First-principles data

crystal	symmetry	system	functional	remark	result
Ga substituting for Al near the a-Al$_{2}$O$_{3}$/a-In$_{3}$GaZn$_{2}$O$_{8}$ interface	-	1.7 Å into the amorphous Al2O3 from interface 1, at a site bonded to 4 O	r2SCAN	one site in one model; shallow levels aren't counted	stable charge state across the a-In$_{3}$GaZn$_{2}$O$_{8}$ band gap 0.00 e
In dangling bond with two P and one O back bonds near the interface between Al$_{2}$O$_{3}$ and In-terminated InP(001)	-	0.5 Å into the InP from interface 1, the upper cation-terminated (001) face of InP against Al2O3, total charge 0, reaction: In• + H2 → In-H + H	r2SCAN	one path at one site in one model; not checked against measurements	asymptotic reaction energy (separated reactants to separated products) 1.87 eV
Ir(111) with a quarter monolayer of O adsorbed at fcc hollows in a (2×2) pattern	-	C atom (bonded to 3 H and N; C-N 1.45 Å; one of 4 alike) of intact adsorbed ZrCp(NMe2)3, coverage 0.98 per nm²	PBEsol ΔSCF on r2SCAN+rVV10 geometries	not checked against measurements; the hole is probably overscreened in this small cell; a charge-transfer final state, so the main line may lie higher	C 1s binding energy plus the adsorbate-free surface's work function, minus the 1s binding energy of C bonded to 3 H and N in gas-phase ZrCp(NMe2)3 0.29 eV
zinc-blende GaAs	F-43m	As on Ga's site next to Cu on Ga's site, charge 0, atom: Cu with 4 As at 2.32 to 2.36 Å, part of the defect	HSE06 ΔSCF on r2SCAN geometries	such values missed their lab check, which had only other elements; one k-point can split like atoms by about 0.3 eV	Cu 2p core-level binding energy shift relative to substitutional Cu on the Ga site in charge state -2 0.69 eV
a free-standing (110) film of 6 cation layers cut from non-polar orthorhombic (Pbcn) ZrO2	-	indexed on a 5.0 × 5.6 × 5.2 Å cell, bare, held to its symmetry	r2SCAN+rVV10	not checked against measurements; the Pbcn crystal isn't quite a minimum; keeps its phase only while its symmetry is held	mean cation–O bond length for 2-coordinate O at the surface 2.01 Å; mean QTAIM charge of surface O with 2 nearest-neighbour cations -1.26 e; mean cation–O bond length for 3-coordinate O at the surface 2.10 Å; mean QTAIM charge of surface O with 3 nearest-neighbour cations -1.35 e
amorphous 1:1:4 indium-gallium-zinc oxide	-	Zn atom (neighbours O at 1.87, 1.88 and 1.88 Å; nearest metal Zn at 2.99 Å; 2.47 Å from the defect) at an O vacancy (charge +2; the missing O was bonded to 4 Zn; nearest metals Zn at 1.9 Å, Zn at 2.0 Å, Zn at 2.2 Å, Zn at 2.5 Å and Zn at 3.4 Å)	r2SCAN	such values missed their lab check; a learned potential made the glass; includes a lasting rearrangement of the glass	⁶⁷Zn quadrupole coupling constant (C_Q) 55.3 MHz; asymmetry parameter η of the electric field gradient tensor 0.17
monoclinic HfO$_{2}$	-	complex of a scandium atom occupying a hafnium lattice site and an yttrium atom occupying a hafnium lattice site, charge -1, spin 1/2, about C1 symmetry, nucleus: O with 1 Sc at 2.15 Å and 2 Hf at 2.17 to 2.22 Å, with the most spin	r2SCAN on HSE06 geometries	this charge is never the stable one	¹⁷O quadrupole coupling constant -11.5 MHz; local spin population from Voronoi analysis 0.669 electrons
borosilicate glass with four B to 15 Si (modelled as Si30B8O72)	-	reaction B-O + H2 → B-H + H-O of one molecule with one B-O bond, at one 1.37 Å bond picked as typical, with the attacked B bonded to 3 O, and the leaving O to 1 B and 1 Si at an angle of 118° to the bond	r2SCAN+rVV10	not checked against measurements; the glass is a bond-switching model	energy of the pre-reaction complex relative to the gas-phase molecule and the bare glass 0.54 eV
a-GaZnO (Ga:Zn = 1:2)	-	Zn atom (bonded to 3 O and 1 H; to 4 O without the defect; 1.62 Å from the defect) at interstitial H (charge -1; as H on metal; nearest metals Zn at 1.6 Å, Zn at 1.6 Å, Ga at 3.0 Å, Zn at 3.5 Å and Zn at 3.6 Å)	r2SCAN	such values missed their lab check; a learned potential made the glass; usually not the lowest form at this charge; includes a lasting rearrangement of the glass	⁶⁷Zn quadrupole coupling constant (C_Q) 33.5 MHz; asymmetry parameter η of the electric field gradient tensor 0.20
hydroxylated α-Al$_{2}$O$_{3}$(0001) (5.1 terminal OH/nm², 5.1 bridging OH/nm²)	-	surface O atom (bonded to 2 H and Al; donating 2 H bonds to O; 0.3 Å below the adsorbate-free surface's top heavy atom) beside intact adsorbed acetylacetone (enol), coverage 0.73 per nm²	r2SCAN on r2SCAN+rVV10 geometries	a bond of the surface opens	initial-state Bader charge of O (no core hole) -1.36 e; final-state partial charge on O from Bader analysis, including the charge of the core hole -0.89 e
HfO$_{4}$Si	I4$_{1}$/amd, no. 141	complex of a lanthanum atom occupying a hafnium lattice site and a hydrogen interstitial defect, charge -1, spin 1/2, about C1 symmetry, nucleus: H with 2 Si at 1.87 to 2.05 Å, 4 O at 1.91 to 2.14 Å and 1 La at 2.62 Å, part of the defect and with the most spin	PBEsol on HSE06 geometries	this charge is never the stable one	A$_{iso}$(¹H) 1070 MHz; ¹H anisotropic hyperfine constant b (A∥ = a + 2b) 3.97 MHz; local spin population from Voronoi analysis 0.543 electrons
amorphous Ga-Zn oxide (Ga:Zn = 1:1)	-	O atom (neighbours Ga at 1.85 Å (which has 4 O), Zn at 1.93 Å (4 O), Zn at 2.09 Å (3 O), Zn at 2.13 Å (3 O); 3.22 Å from the defect) at an O vacancy (charge 0; the missing O was bonded to 1 Ga and 3 Zn; nearest metals Zn at 1.5 Å, Zn at 1.6 Å, Zn at 1.9 Å, Ga at 1.9 Å and Zn at 3.7 Å), 1 eV broadening, energy scale calibrated to ZnO's measured peak	LAK with a full core hole on r2SCAN geometries	such values missed their lab check; a learned potential made the glass	O K-edge XANES onset energy at σ = 0.25 Mb 532.04 eV; O K-edge absorption centroid position in the 528–548 eV window 538.84 eV; O K-edge XAS peak position (1st of 3 peaks) 534.0 eV; energy position of oxygen K-edge XANES peak 2 of 3 538.1 eV; O K-edge photoabsorption peak location (no. 3 of 3) 542.7 eV
α-cristobalite SiO2(101) with 4.9 single silanols per nm²	-	band of the O-H stretch of weakly hydrogen-bonded OH bonded to Si (the lower in wavenumber of 2 such; one mode per cell) at the reacting site before the step O-H* + HfCp(NMe2)3 → O-Hf(NMe2)3* + CpH, 1.6 nm² cell	rev-vdW-DF2	-	average interatomic distance in the bonds that stretch 0.981 Å
reaction AlI* + H* → Al* + HI* on Al/Cu-terminated θ-CuAl2(101)	-	-	r2SCAN+rVV10//rev-vdW-DF2	this method puts whole depositions too far uphill	reaction energy with each species adsorbed separately 1.71 eV
amorphous In-Zn oxide (In:Zn = 1:2)	-	Zn atom (bonded to 4 O; 3.33 Å from the defect) at interstitial H (charge +1; as a hydroxyl; nearest metals Zn at 2.2 Å, Zn at 2.5 Å, In at 2.6 Å, In at 2.6 Å and In at 2.8 Å)	LAK on r2SCAN geometries	such values missed their lab check; a learned potential made the glass	⁶⁷Zn quadrupole coupling constant (C_Q) -8.6 MHz
ordered Ga$_{0.875}$Al$_{0.125}$As	F-43m, no. 216	silicon atom occupying an aluminum lattice site, an ordered alloy, in the growth that favours it most, with chemical potentials relative to the elements of -0.16 eV for Si and -1.16 eV for Al	r2SCAN with HSE06 band edges	not checked against measurements	ΔE$_{f}$(q = +1) with the Fermi energy at the VBM -0.42 eV; ΔE$_{f}$(q = -1) with the Fermi energy at the VBM 3.24 eV; formation energy with the Fermi level at midgap 0.32 eV